HSE06 ΔSCF gives a Si atom (bonded to 1 O at 1.65 Å and 3 Si at 2.35 to 2.54 Å; 1.4 Å from the defect's centre; 0.9 Å into the Si from the interface) at an O vacancy (charge 0; 0.4 Å into the Si from the interface) in a stack of 1.5% biaxially compressed SiO2/Si(001) (remark: atoms' shifts narrowly missed their lab check; one small model of the interface; the frozen core made Si's shifts 12% too large in test molecules) a change in the same atom's Si 2p binding energy on introducing the defect of -0.55 eV.

r²SCAN ΔSCF predicts that the complex formed by a carbon self-interstitial and a silicon-on-carbon antisite in 4H-silicon carbide (4H polytype, charge 0, on the C site with 4 Si at 1.89 Å, atom: Si with 1 C at 1.86 Å and 4 Si at 2.15 to 2.30 Å, part of the defect) (remark: such values missed their lab check; the frozen core may make Si's shifts 10 to 20% too large) has a Si 2p core-level shift with respect to the site-averaged pristine bulk value of -2.07 eV, an initial-state component of the Si 2p XPS chemical shift, referenced to the mean of all silicon sites in the defect-free crystal of -1.78 eV and a core-hole screening component of the Si 2p XPS chemical shift with respect to the mean over silicon sites in the defect-free crystal of -0.29 eV.